DFT results

Task: estimate the r²SCAN+rVV10 result for the reaction OH(surface) + HBr(g) → Br(surface) + H2O(g) on hydroxylated m-ZrO2(001) (7.5 bridging OH nm⁻²) after exchange of 5.6 OH nm⁻² for Br (lateral cell area of 1.07 nm²) (remark: not checked against measurements).
Answer: cumulative average reaction energy up to this coverage, starting from zero 0.02 eV and average reaction energy from 3.7 per nm² to this coverage 0.11 eV